According to DFT-PBEsol, trigonal PbGeTeO6 in No. 149 has a Debye characteristic temperature from elastic data of 381.2 K.
According to DFT-r2SCAN, monoclinic In4NP2As in No. 6 has a Debye characteristic temperature from elastic data of 292.2 K.
According to DFT-r2SCAN, orthorhombic Pd2Sn in No. 36 has a Debye characteristic temperature from elastic data of 236.8 K.
According to DFT-PBEsol, orthorhombic Ti5In3 in No. 65 has a Debye characteristic temperature from elastic data of 335.8 K.
According to DFT-r2SCAN, rhombohedral MgGeN2 in No. 166 has a Debye characteristic temperature from elastic data of 844.1 K.
According to MACE-MPA-0 (machine-learned potential), Na2AlCoO4 in P2/m has a Debye characteristic temperature from elastic data of 626.6 K.
According to DFT-PBEsol, monoclinic MgCuGaTe3 in No. 8 has a Debye characteristic temperature from elastic data of 205.5 K.
According to DFT-r2SCAN, Ta2Re4Mo in C2/m has a Debye characteristic temperature from elastic data of 382.2 K.
At the DFT-r2SCAN level, orthorhombic WRu6Ti5 in No. 65 (keeping the WRu6Al5 lattice) shows a Debye characteristic temperature from elastic data of 510.9 K.
According to PET-OMat-S (machine-learned potential), orthorhombic Fe5Ge2Si in No. 69 (remark: not the ground state) has a Debye characteristic temperature from elastic data of 478.8 K.
According to SevenNet-0 (machine-learned potential), BaIrGa2 in P63/mmc has a Debye characteristic temperature from elastic data of 141.1 K.
At the DFT-PBEsol level, rhombohedral KInI3 in No. 146 shows a Debye characteristic temperature from elastic data of 103.7 K.
At the DFT-PBEsol level, monoclinic Zr2NiGeSi in No. 12 shows a Debye characteristic temperature from elastic data of 438.1 K.
At the DFT-r2SCAN level, monoclinic AgAu3In in No. 15 shows a Debye characteristic temperature from elastic data of 147.2 K.
At the DFT-PBEsol level, MgCdHg2Te4 in Pmm2 shows a Debye characteristic temperature from elastic data of 148.7 K.
At the DFT-HSE06 level, trigonal NaRhS2 in No. 164 shows a Debye characteristic temperature from elastic data of 385.5 K.
At the DFT-PBEsol level, MoPdTe4 in P21/c shows a Debye characteristic temperature from elastic data of 282.6 K.
At the DFT-HSE06 level, rhombohedral TaCoSi in No. 166 shows a Debye characteristic temperature from elastic data of 443.3 K.
According to DFT-PBEsol, Sr2CoH5 in I4mm has a Debye characteristic temperature from elastic data of 392.6 K.
At the DFT-PBEsol level, orthorhombic Ti4CdAg in No. 59 shows a Debye characteristic temperature from elastic data of 323.6 K.
According to DFT-r2SCAN, orthorhombic Ag2Al in No. 63 has a Debye characteristic temperature from elastic data of 275.5 K.
At the WC level, CaIn2Pb in P4/mmm shows a Debye characteristic temperature from elastic data of 171.7 K.
According to DFT-r2SCAN, orthorhombic Ti3Nb3Ir2 in No. 25 has a Debye characteristic temperature from elastic data of 370.7 K.
At the DFT-PBEsol level, trigonal InGa2Al3As6 in No. 156 shows a Debye characteristic temperature from elastic data of 326.4 K.
At the DFT-r2SCAN level, hexagonal Pd2AsTe in No. 187 shows a Debye characteristic temperature from elastic data of 196.2 K.
At the DFT-r2SCAN level, YNi2TaO6 in R3 (on the lattice of ScNi2TaO6) shows a Debye characteristic temperature from elastic data of 457.5 K.
According to DFT-r2SCAN, LaCsSe2 in R-3m has a Debye characteristic temperature from elastic data of 196.3 K.
At the DFT-r2SCAN level, Ba5Mg in C2/m shows a Debye characteristic temperature from elastic data of 112.3 K.
At the GFN1-xTB (tight binding) level, orthorhombic SiGe in No. 58 shows a Debye characteristic temperature from elastic data of 382.7 K.
At the rev-vdW-DF2 level, FeGa in Pm-3m shows a Debye characteristic temperature from elastic data of 452.0 K.
According to DFT-r2SCAN, NbSn2 in Fddd (on the lattice of WSn2) has a Debye characteristic temperature from elastic data of 321.4 K.
According to DFT-PBEsol, Nb3CAs in Cmcm (on the lattice of V3CAs) has a Debye characteristic temperature from elastic data of 563.7 K.